r2SCAN+U gives O7 Tm2 V2 [P-1, No. 2] (remark: 4f levels left out) a calculated smallest direct band-gap energy Eg,dir of 0.77 eV.
r2SCAN predicts that Be3BN3 [P63mc] has a magnetic moment of 0.0 Bohr magnetons per atom.
As measured, Co2TiSi (L2_1, Fm-3m) has a saturation moment per atom of 0.49 μB. r2SCAN gives Co2TiSi [P63/mmc] a maximum magnetic moment on an individual atom of 1.03 μB, a μ0M of 0.00 T, an absolute DOS spin polarization at EF of 0.00 % and an energy gain of the FM state over the most stable alternative spin configuration of -14 meV per magnetic atom.
an optimally tuned hybrid (PBE-based, with a spin-orbit correction) gives Ga1 I1 Te1 [Pnnm, No. 58] a calculated difference between the minimum direct gap and the fundamental gap with the optimally tuned hybrid functional of 0.04 eV.